Computed values

crystal, symmetry, case, observed, method, result
VO2, "Pbcn, No. 60", "double counting: following, bands: r2scan, kelvin: 600, wavelength: 633", "VO2 (monoclinic): band gap = 0.6 eV (semiconducting phase, approximate value)", r²SCAN+DMFT at 600 K with no U on the anions, "paramagnet's gap in DMFT's optics 0.0 eV; reflectance at 633 nm by DMFT 12 %; absorption coefficient at 633 nm by DMFT 10.9 per μm; weight of the conductivity under 0.5 eV by DMFT, as a share of the bands' 64 %; solar absorptance of a metal's flat surface by DMFT 68 %; daylight transmittance of a 10 nm film by DMFT 80 %"
NbTiO4, "P2_12_12, No. 18", "double counting: following, bands: r2scan, kelvin: 600, wavelength: 5000", -, r²SCAN+DMFT at 600 K with no U on the anions, "paramagnet's gap in DMFT's optics 0.0 eV; reflectance at 5000 nm by DMFT 73 %; absorption coefficient at 5000 nm by DMFT 16.7 per μm; weight of the conductivity under 0.5 eV by DMFT, as a share of the bands' 61 %; solar absorptance of a flat surface by DMFT 75 %; daylight transmittance of a metal's 10 nm film by DMFT 87 %"
MnSi, "P4/mmm, No. 123", "double counting: fixed, bands: r2scan, kelvin: 600, wavelength: 5000", "MnSi (P213): band gap = 0 eV (a metal, no gap)", r²SCAN+DMFT at 600 K with a fixed double counting, "paramagnet's gap in DMFT's optics 0.0 eV; reflectance at 5000 nm by DMFT 96 %; absorption coefficient at 5000 nm by DMFT 54.1 per μm; weight of the conductivity under 0.5 eV by DMFT, as a share of the bands' 77 %; solar absorptance of a flat surface by DMFT 43 %; daylight transmittance of a metal's 10 nm film by DMFT 27 %"